Calculated properties

compound & symmetry & case & method & remark & result \\
\hline
Zr2PtGa3 & P63/mmc & neutral Zr-on-Pt antisite, 36-atom cell & mBEEF & - & density of states within about 0.4 eV of the Fermi level 0.750 states/eV per atom \\
LaY2Cu2Al7 & C2/m & neutral La-on-Y antisite, 36-atom cell & hybrid DFT (HSE06) & - & density of states within about 0.4 eV of the Fermi level 0.333 states/eV per atom \\
Mn2PtNi5 & Pbam & - & WC & - & density of states within about 0.4 eV of the Fermi level 1.063 states/eV per atom; spin polarisation near the Fermi level 13.03 %; largest spin moment on one atom 3.124 μB \\
WRh$_3$ & P6$_3$/mmc & - & vdW-DF-cx & - & density of states within about 0.4 eV of the Fermi level 0.718 states/eV per atom \\
intermetallic SrHfIr2Al & I-4m2 & neutral Sr monovacancy, 25-atom cell & DFT (r2SCAN) & - & density of states within about 0.4 eV of the Fermi level 0.472 states/eV per atom \\
Hf$_4$CoAg & P4/mmm & substitutional Cu impurity at the Ag site, site fraction 1/4 & r²SCAN+rVV10 & - & density of states within about 0.4 eV of the Fermi level 0.630 states/eV per atom; spin polarisation near the Fermi level -3.22 %; net spin moment of the cell 4.166 μB; largest spin moment on one atom 1.384 μB \\
Ir$_2$Cu$_3$Al$_5$ & C2/m & neutral Al monovacancy (next to 5 Al, 4 Cu and 2 Ir), simulation box of 30 atoms & DFT (r2SCAN) & - & density of states within about 0.4 eV of the Fermi level 0.326 states/eV per atom \\
TaMnPd$_6$ & P4/mmm & substitutional Hf impurity at the Ta site, site fraction 1/4 & DFT-PBEsol & - & density of states within about 0.4 eV of the Fermi level 0.516 states/eV per atom; spin polarisation near the Fermi level 22.14 %; net spin moment of the cell 17.68 μB; largest spin moment on one atom 4.036 μB \\
La4SbSe2S & Imma & - & HISS & - & density of states within about 0.4 eV of the Fermi level 0.383 states/eV per atom \\
In$_4$BiSb$_3$O$_8$ & R$\bar{3}$m & - & DFT (LDA) & doubtful & density of states within about 0.4 eV of the Fermi level 0.181 states/eV per atom \\
LaRh2P2 & P3221 & neutral La interstitial, 30-atom cell & BEEF-vdW & - & density of states within about 0.4 eV of the Fermi level 0.510 states/eV per atom \\
YScInAl & P4mm & substitutional Hg impurity at the In site, site fraction 1/8 & r²SCAN+SOC & - & density of states within about 0.4 eV of the Fermi level 0.568 states/eV per atom \\
Pd7InSb2As2 & C2/m & Ga substituting for As, 1 in 8 & hybrid DFT (HSE06) & - & density of states within about 0.4 eV of the Fermi level 0.289 states/eV per atom \\
Co2WSi2 & I4/mmm & Ti substituting for W, 1 in 5 & r²SCAN+rVV10+SOC & doubtful: the average over energy may be far from the value at the Fermi level itself, and can even change the other way & density of states within about 0.4 eV of the Fermi level 0.538 states/eV per atom \\
Au$_6$Ag$_5$Sn & C2/m & - & vdW-DF-C09 & - & density of states within about 0.4 eV of the Fermi level 0.280 states/eV per atom \\
FeNi$_2$GeO$_6$ & R3 & substitutional Al impurity at the Ge site, site fraction 1/4 & r²SCAN+rVV10 & doubtful: the cells may differ in a second way, such as a distortion that only some of them made, so their differences needn't come from the stated change & density of states within about 0.4 eV of the Fermi level 0.204 states/eV per atom \\
PtCu$_6$Zn & P4/mmm & neutral Zn monovacancy, simulation box of 32 atoms & DFT (LDA) & - & density of states within about 0.4 eV of the Fermi level 0.299 states/eV per atom \\
LaPdSi & P6$_3$/mmc & substitutional As impurity at the Si site, site fraction 1/8 & DFT (r2SCAN) & - & density of states within about 0.4 eV of the Fermi level 0.677 states/eV per atom \\
V$_4$CP$_2$N & P$\bar{3}$m1 & - & optB88-vdW & - & density of states within about 0.4 eV of the Fermi level 0.650 states/eV per atom \\
RhPt$_2$Cu$_5$ & I4/mmm & - & DFT-PBEsol & - & density of states within about 0.4 eV of the Fermi level 0.825 states/eV per atom \\
CsCl-type RuSi & Pm$\bar{3}$m & substitutional vanadium impurity at the Ru site, site fraction 1/16 & HSE03 & - & density of states within about 0.4 eV of the Fermi level 0.267 states/eV per atom \\
TiClI$_2$ & Ama2 & substitutional Zr impurity at the Ti site, site fraction 1/8 & rVV10 & - & density of states within about 0.4 eV of the Fermi level 0.841 states/eV per atom; spin polarisation near the Fermi level 26.78 %; net spin moment of the cell 1.348 μB; largest spin moment on one atom 0.197 μB \\
MoCo$_3$Si$_4$ & R3 & substitutional Al impurity at the Si site (next to 6 Co, 1 Mo and 6 Si), site fraction 1/16 & r²SCAN+SOC & - & density of states within about 0.4 eV of the Fermi level 0.701 states/eV per atom \\
La$_2$CoZnBi & P4/mmm & - & MS-PBEl & - & density of states within about 0.4 eV of the Fermi level 0.419 states/eV per atom \\